DFT results

Calculations on the Cr interstitial in zinc blende silicon carbide (in the most stable geometry along its diffusion pathway) with hybrid DFT (HSE06) (remark: not checked against measurements) yield a relaxation volume (charge +1, Fermi level at the valence band top) of 12.7 Å³ and a relaxation volume (charge +1, Fermi level at the conduction band bottom) of 12.3 Å³.
With DFT (r2SCAN), we obtain for vacancy-assisted Pt migration in tungsten disilicide (WSi2) in #139 (replacing silicon, paired with a vacancy on the Si sublattice, rich limits from elemental solids or vacancy formation energy falling to zero, secondary compounds ignored) (remark: this method missed its lab check; may not be converged with the cell's size; diffusion in real samples may be far faster) an activation energy of diffusion with equilibrium vacancies (W-rich) of 2.31 eV and an activation energy of diffusion with equilibrium vacancies (Si-rich) of 2.78 eV.
Calculations on the reaction AlEt3 → C6H14Al* + H* (by C-H scission; AlEt3 = triethylaluminium) on pristine Mo(110) (1.12 nm² of surface per supercell) with optB88-vdW//r2SCAN+rVV10 (remark: r2SCAN+rVV10 missed its lab check on barriers; a lower path may exist) yield an activation barrier (from the adsorbed state) of 0.46 eV and a transition-state energy (relative to the separated reactants) of -1.73 eV.
With hybrid DFT (HSE06), we obtain for a pair made of Al-site Si and an Al vacancy in cubic aluminum arsenide (in the most stable geometry along its diffusion pathway) (remark: not checked against measurements) a lowest principal value of the elastic dipole (positive if it expands the crystal) (charge -2, Fermi level at the valence band top) of -8.2 eV, a middle principal value of the elastic dipole (positive if it expands the crystal) (charge -2, Fermi level at the valence band top) of -7.6 eV and a highest principal value of the elastic dipole (positive if it expands the crystal) (charge -2, Fermi level at the valence band top) of -6.8 eV.
With r2SCAN+rVV10, we obtain for tetragonal (P42/nmc) Hf0.5Zr0.5O2 (clamped to the polar phase's (011) plane at 0% biaxial strain, in its own lowest orientation, one quasi-random Hf16Zr16O64 cell) (remark: this method missed its lab check; functionals disagree widely) a mean static permittivity (at fixed strain) of 68.9, a static permittivity normal to the film (at fixed strain, with its fourfold axis in the film's plane) of 101.3, a lowest principal static permittivity (at fixed strain) of 17.4, a middle principal static permittivity (at fixed strain) of 88.0 and a highest principal static permittivity (at fixed strain) of 101.3.
Calculations on the gas-phase reaction [Mg(Me-amd)2]2 → 2 Mg(Me-amd)2 (Me-amd: N,N'-dimethylacetamidinato) with a collision-limit estimate on ωB97M(2)//PBE0-D3(BJ) (remark: not checked against measurements) yield a log10 of an upper bound on the high-pressure rate constant in s⁻¹ (200 °C) of 6.2, a log10 of an upper bound on the high-pressure rate constant in s⁻¹ (300 °C) of 8.7 and a log10 of an upper bound on the high-pressure rate constant in s⁻¹ (400 °C) of 10.5.
Calculations on H-substituted beta-Ga2O3 (C2/m, O-site fraction 1.11%, dopant concentration 6.3×10²⁰ cm⁻³) (neutral impurity under periodic boundary conditions, site surrounded by 3 Ga (1 being tetrahedral), site-symmetry group m (Cs), cell held at the undoped r2SCAN lattice, without spin-orbit coupling) with LAK on r2SCAN geometries (remark: not checked against measurements; another form is close in energy, and other methods may prefer it) yield a number of free electrons per dopant of 1.
With PBE0-D3(BJ)//ωB97X-D3(BJ), we obtain for the reactant complex of the gas-phase oxidative addition Ir(acac)(CO) + CH3OH → IrH(CH3O)(acac)(CO) (singlet; acac: acetylacetonate) (remark: not checked against measurements) an enthalpy at 298 K relative to the separated reactants of -132.6 kJ/mol.
Calculations on an O atom (bonded to 2 In and 1 Ga; 3.99 Å from the defect) at an O vacancy (charge +2; the missing O was bonded to 1 In and 2 Ga; nearest metals Ga at 2.0 Å, In at 2.4 Å, Ga at 2.6 Å, Zn at 2.6 Å and In at 3.2 Å) in In-Ga-Zn oxide (amorphous, 1:2:1 metal atomic ratio) with HSE06 on r2SCAN geometries (remark: such values missed their lab check; a learned potential made the glass; includes a lasting rearrangement of the glass) yield a quadrupole coupling C_Q of ¹⁷O of 5.90 MHz.
With RPBE//rev-vdW-DF2, we obtain for C2H4(ads) → 2 CH2(ads) on Mo5Si3(110) with Si termination an activation barrier from the adsorbed reactant of 1.68 eV and an energy of the transition state relative to the gas-phase reactant of 0.76 eV.
With DFT (r2SCAN), we obtain for Rh in Fm-3m (under a constant hydrostatic tension of 2 GPa, in tension along [111], other stresses relaxed, stress and strain counted from the hydrostatic state) (remark: run without spin, though a magnetic state lies lower at the highest stress; past the first instability in r2SCAN) a transverse strain (along [1-10], at 10% tensile strain) of -1.6 %, a transverse strain (along [1-10], at 12.5% tensile strain) of -1.9 %, a transverse strain (along [1-10], at 15% tensile strain) of -2.2 %, a transverse strain (along [1-10], at 17.5% tensile strain) of -2.5 %, a transverse strain (along [1-10], at 20% tensile strain) of -2.7 % and a transverse strain (along [1-10], at 22.5% tensile strain) of -3.0 %.
Calculations on the N interstitial in ordered Hf0.5Zr0.5O2 in #2 (alloy with an ordered atomic arrangement) with G0W0 from r2SCAN + r2SCAN relaxation energies (remark: a lower state may be missing; the host's gap may be too narrow; not converged with the cell's size; not checked against measurements) yield a transition level above valence band (+3/+2) of 0.86 eV and a transition level above valence band (+2/+1) of 1.79 eV.
With B3LYP-D4/C-PCM, we obtain for the second transition state in the aqueous cleavage of the Si-N bond of SiH2(NH2)-NHSiH3 (a cluster model of hydrogen-rich nitride or polysilazane) by OH⁻ (3 further explicit waters, etchant at 1 mol/L, associative path; at this point: Si-N breaks and 2 H transfers) a Si-N distance (bond to the leaving group) of 2.037 Å and a magnitude of the imaginary frequency of 1062 cm-1.
Calculations on gaseous RuO2Br (name: bromodioxoruthenium) with ωB97M-V//ωB97X-D3(BJ) yield a change in the anion's energy on relaxing from the neutral's geometry of -0.25 eV.
With HSE06 (partly with r2SCAN force constants) + T-matrix and Boltzmann transport, we obtain for Zn-site Hf in zincite (zinc oxide) (q = +2, n_def = 1 × 10²⁰ cm⁻³, no scattering by free carriers) (remark: the same calculation in r2SCAN missed its lab check on dopants that give free carriers; the change in the bonds probably reaches beyond the atoms calculated) a mean phonon-defect scattering rate from the mass change alone (1.5 THz) of 5.2 ns⁻¹, a mean phonon-defect scattering rate from the mass change alone (2 THz) of 40 ns⁻¹, a mean phonon-defect scattering rate from the mass change alone (3 THz) of 36 ns⁻¹ and a mean phonon-defect scattering rate from the mass change alone (4 THz) of 28 ns⁻¹.
With DFT (r2SCAN), we obtain for an O atom (bonded to 3 In and 1 Ga; 2.96 Å from the defect) at an O vacancy holding two H (charge +2; as one H on metal and a hydroxyl; the missing O was bonded to 3 In and 1 Zn; nearest metals Zn at 1.8 Å, In at 2.1 Å, In at 2.4 Å, In at 2.4 Å and Ga at 3.8 Å) in In-Ga-Zn oxide (amorphous, 2:1:1 metal atomic ratio) (remark: such values missed their lab check; a learned potential made the glass) a quadrupole coupling C_Q of ¹⁷O of -2.32 MHz and a field-gradient asymmetry η of 0.48.
With DFT (r2SCAN), we obtain for the 180° polarization domain wall on the (100) plane of orthorhombic ZrO2 (space group No. 29, Pca2_1) (with the tetragonal pattern reversed and the polar layers in register) (remark: not checked against measurements) a wall energy of 256.4 mJ/m², a barrier for the whole wall to move one step (with oxygen crossing the cation plane) of 22.0 mJ/m² and a change in polarization across the wall (with oxygen crossing the cation plane) of 135.9 μC/cm².
Calculations on an O atom (bonded to 1 In, 1 Ga and 1 Zn; 3.30 Å from the defect) at an O vacancy holding one H (charge -1; as H on metal; the missing O was bonded to 3 In; nearest metals In at 2.0 Å, In at 2.2 Å, In at 2.3 Å, Ga at 3.2 Å and Zn at 3.6 Å) in amorphous InGaZnO4 of low density (4.75 g/cm³) with DFT (r2SCAN) (remark: not checked against measurements; a learned potential made the glass; it may ionize in a larger cell; metals trap two of the electrons, and in HSE06 such forms are almost never as stable as charge +1; without the cell's charged background, about 0.2 eV higher per unit of positive charge; with the core hole its sign may differ) yield an initial-state O 1s binding-energy shift (relative to its element's mean in the defect-free film) of 0.04 eV and an initial-state O 1s binding-energy shift (relative to the same atom without the defect) of -0.04 eV.
With RPBE//rev-vdW-DF2, we obtain for CCCC* → 2 C2* on Al/Ir-terminated IrAl(110) an activation barrier from the adsorbed reactant of 1.43 eV.
With DFT (r2SCAN), we obtain for F bound to the Al vacancy in rhodium aluminide (RhAl) in #221 (F coordinated by 8 Rh and 6 Al) a vibrational energy ħω of F in the fixed host (lowest of three modes) of 17 meV, a vibrational energy ħω of F in the fixed host (middle of three modes) of 17 meV and a vibrational energy ħω of F in the fixed host (highest of three modes) of 17 meV.
Calculations on the aqueous conversion of [Pb(NH3)(OH)(H2O)2]⁺ (distorted seesaw, singlet) to [Pb(NH3)(OH)(H2O)]⁺ (trigonal pyramidal, singlet) (reaction balanced with liquid water) with ωB97M-V/SMD//B3LYP-D4 with no outer waters (remark: not checked against measurements) yield a standard Gibbs energy change at 25 °C of -1.5 kJ/mol.
Calculations on an O atom (bonded to 1 In and 2 Zn at 1.87 to 2.10 Å) in In-Ga-Zn oxide (amorphous, 2:2:1 metal atomic ratio) (quenched, defect-free, sample ID 7) with HSE06 on r2SCAN geometries (remark: such values missed their lab check; a learned potential made the glass) yield a quadrupole coupling C_Q of ¹⁷O of 5.08 MHz.
With r2SCAN+rVV10, we obtain for sphalerite-structure Al0.75Sc0.25N:Ga (50 at.% of cations) (cell and ions relaxed to zero stress, single Ga24Sc12Al12N48 SQS cell) an effective coordination number of Ga of 4.0, a mean bond length of Ga of 1.959 Å, an effective coordination number of Sc of 4.0, a mean bond length of Sc of 2.067 Å, an effective coordination number of Al of 4.0 and a mean bond length of Al of 1.906 Å.
With RPBE on r2SCAN geometries, we obtain for interstitial Li (Li_i) diffusion in TiAlN2 in #141 (alloy with an ordered atomic arrangement) (remark: not checked against measurements) a migration barrier (along [001]) of 0.77 eV, a migration barrier (in all three dimensions) of 1.16 eV and a solution energy at the highest saddle (against bulk Li) of 5.06 eV.